DFT results

Q: What does r²SCAN+rVV10 give for C18H18O4 (P-1)?
A: The mean electron mass is 15.00 m_e.

Q: What does r²SCAN+rVV10 give for Cl6Ga4H (Pmn2_1, #31)?
A: The mean electron mass is 0.93 m_e.

Q: What does r²SCAN+U give for FeNiO8Pa2 (I-4, #82)?
A: The mean electron mass is 17.00 m_e.

Q: What does r²SCAN+U give for CeO4ScSr (Cmc2_1, #36)?
A: The mean electron mass is 20.00 m_e.

Q: What does r²SCAN+rVV10 give for FrH8N3 (C222_1, #20)?
A: The mean electron mass is 0.41 m_e.

Q: What does r²SCAN give for AcO8TlW2 (C2/c, #15)?
A: The mean electron mass is 1.70 m_e.

Q: What does r²SCAN+rVV10 give for Tl5I2Br3 (C2/m)?
A: The mean electron mass is 0.30 m_e.

Q: What does r²SCAN give for Li7NbO6 (R3, #146)?
A: The mean electron mass is 4.50 m_e.